[HSE06] monoclinic ScZr4 in C2/m, neutral point defect H(i), 30 atoms/cell: DOS near EF (about ±0.4 eV) = 1.103 states/eV per atom
[BLYP] trigonal Ir2HgO6 in P-31m: DOS near EF (about ±0.4 eV) = 0.736 states/eV per atom, spin polarization near the Fermi level = 0.70 %, largest single-site spin moment (m_max) = 0.228 Bohr magnetons
[BEEF-vdW] Zr2TiTe6, 2D form (remark: doubtful): DOS near EF (about ±0.4 eV) = 0.351 states/eV per atom
[PBEsol] orthorhombic Mg4NiRhCo2Sb4 in I222: DOS near EF (about ±0.4 eV) = 0.609 states/eV per atom, spin polarization near the Fermi level = -7.76 %, largest single-site spin moment (m_max) = 0.826 Bohr magnetons, mixing energy relative to Mg2RhCoSb2 and Mg2NiCoSb2 in the Ibam structure = 6.278 meV per atom